First-principles data

crystal & space group & case & theory & remark & result & expt. \\
\hline
Zn5HgSe2Te4 & P3m1 & - & HSE06+D3(BJ) & - & computed largest energy gap near the Fermi level 0.534 eV; computed E_LUMO − E_HOMO 0.534 eV & - \\
ZrSiN₂O(010) slab & Cc & 8.6-Å-thick slab & MACE-MPA-0 (machine-learned potential) & - & surface energy 1.27 J m⁻² & - \\
BiSbSe2Te & R-3m & sheet, 3 layers & PBE+D3(BJ) & - & electron affinity χ 4.76 eV & - \\
Cd4SeS3 & P-43m & - & WC & - & V/N 25.3 A^3/atom & - \\
cadmium mercury selenide (CdHgSe₂) & P3m1 & (112̄0) surface, 6.6-Å-thick slab & HSE & - & ionisation energy 6.26 eV & - \\
hafnium zirconium titanium nitride (HfZrTiN₃) & Imm2 & (010) surface, 4.4-Å-thick slab & GGA-PBEsol & - & surface energy 1.61 J m⁻² & - \\
CrOCl & Pmmn & neutral O vacancy, 24-atom cell, from the pure elements & rev-vdW-DF2 & - & formation enthalpy 4.98 eV & - \\
GeSi₅N₈ & Pm & neutral missing N atom (v_N) (site 1 of 8), relative to the pure elements, supercell of 28 atoms & PBE+D3(BJ) & doubtful: it includes the strain energy of another functional's geometry & formation enthalpy 5.38 eV & - \\
In₂Ga₄SeS₅ & Cm & - & r²SCAN+D3(BJ) & - & a 19.16 angstrom; b lattice parameter 3.698 angstrom; c-axis length 9.115 angstrom; calculated density 4.361 g/cm3; average nearest-neighbor distance 2.389 angstrom; angle β between the conventional lattice vectors a and c 118.2 deg & - \\
Cu₃Al₂ intermetallic & C2/m & - & GGA-PBE & - & a 8.274 angstrom; b lattice parameter 3.678 angstrom; c-axis length 5.921 angstrom; calculated density 6.213 g/cm3; average nearest-neighbor distance 2.574 angstrom; angle β between the conventional lattice vectors a and c 133.5 deg & Cu3Al2 (δ): density = 6.25 g/cm³ \\
Ga₃N₂P & P3m1 & - & PBEsol+D3 & - & mean density of states in a window of roughly ±0.4 eV centred on E_F 0.065 states/eV per atom & - \\
Si₇Ge & P4̄3m & - & GGA-PBEsol & - & computed electronic band gap 0.28 eV & - \\
indium gallium telluride (InGaTe₂) & P6₃mc & two-dimensional crystal, 3L & r²SCAN+D3(BJ) & doubtful & electron affinity χ 3.96 eV & - \\
Co₃Pd intermetallic & Pmmm & (110) surface, 6.2-Å-thick slab & MEAM (force field) & - & surface energy 1.99 J m⁻² & - \\
Fe₃Co₂Ni intermetallic & P4/mmm & (110) surface, 8.1-Å-thick slab & GGA-PBEsol & - & mean density of states in a window of roughly ±0.2 eV centred on E_F 0.710 states/eV per atom; maximum site-projected spin moment 2.953 μB & - \\
HInO₂ & Pmn2₁ & Zr-on-In substitution (Zr_In), site fraction 1/8 & GGA-PBE & - & a 3.361 angstrom; b lattice parameter 4.698 angstrom; c-axis length 5.399 angstrom; mean dopant-site bond length (CN = 6) 2.157 angstrom; relative variation of the volume per atom 2.392 % & - \\
GeSc₂Se₂Te₂ & Imm2 & - & mBJ & - & computed largest energy gap near the Fermi level 0.683 eV; computed E_LUMO − E_HOMO 0.683 eV & - \\
sodium titanium molybdenum oxide (Na₂TiMoO₆) & R3 & - & PET-MAD-S 1.6+D3(BJ) (machine-learned potential) & - & elastic constant C44 20.45 GPa; frequency of the highest optical mode at Γ in the computed cell 895.8 1/cm & - \\
titanium dioxide-II(100) slab & - & 4.5-Å-thick slab & HSEsol & - & computed minimum direct energy gap 4.660 eV & bulk TiO2 (anatase, I41/amd): smallest direct gap = 3.5 eV \\
diamond cubic silicon & Fd3̄m & neutral F interstitial defect (Fᵢ), relative to the pure elements, supercell of 32 atoms & r²SCAN & doubtful: it includes the strain energy of another functional's geometry & formation enthalpy -1.48 eV & - \\
zinc blende germanium carbide & - & - & r²SCAN+D3(BJ) & - & V/N 11.9 A^3/atom & - \\
TaMoN2 & P-3m1 & (10-10) surface, 5.0 Å film & WC & doubtful & mean density of states in a window of roughly ±0.2 eV centred on E_F 0.405 states/eV per atom & - \\
Sr2CuO4 & I4/mmm & - & PBE+D3(BJ) & - & ΔH_f -1.89 eV atom⁻¹ & - \\
Ag5PS4I2 & Amm2 & - & GGA-PBEsol & - & a 7.433 angstrom; b lattice parameter 11.21 angstrom; c-axis length 6.619 angstrom; calculated density 5.736 g/cm3; average nearest-neighbor distance 2.365 angstrom; average distance d_avg from I to the 5 nearest atoms 2.954 angstrom & - \\
rock salt cesium chloride & Fm3̄m & neutral missing Cs atom (v_Cs), supercell of 32 atoms & GGA-PBEsol & doubtful: the moment doesn't fit the electron count, so bands are partly filled on this k-mesh & net spin magnetic moment per cell 0.739 μB; maximum site-projected spin moment 0.090 μB & - \\
ZnPt intermetallic & - & thin (001)-oriented layer, thickness ≈ 7 Å, Hg substituted for the outermost Pt & r²SCAN & - & workfunction 4.44 eV & - \\
Ag2Sb2TeSe3 & I4/mmm & - & SevenNet-l3i5 (machine-learned potential) & doubtful: the cell and its end members may not have kept one structure & ΔH_mix relative to AgSbTe₂ (P4/mmm) and AgSbSe₂ (P4/mmm) -3.032 meV/atom & - \\
GeSb₂Se₂Te₂ & R3m & two-dimensional crystal, 2L & LDA & - & cleaving energy 0.37 J m⁻² & - \\
gallium aluminum oxide (GaAlO₃) & R3̄ & neutral missing Ga atom (v_Ga), relative to the pure elements, supercell of 40 atoms & GGA-PBE & doubtful: it includes the strain energy of another functional's geometry & formation enthalpy 8.87 eV & - \\
GeSiO₄(010) slab & Pc & 21.4-Å-thick slab & GGA-PBE & - & computed minimum direct energy gap 2.824 eV & - \\
RuMo3Si8 & Cmmm & - & PW91 & - & mean density of states in a window of roughly ±0.4 eV centred on E_F 0.335 states/eV per atom & - \\
matlockite-type BaFI & - & neutral missing I atom (v_I), supercell of 24 atoms & GGA-PBEsol & - & mean outward relaxation of the nearest neighbours around the defect -0.016 angstrom; max. displacement of host atoms 0.077 angstrom & - \\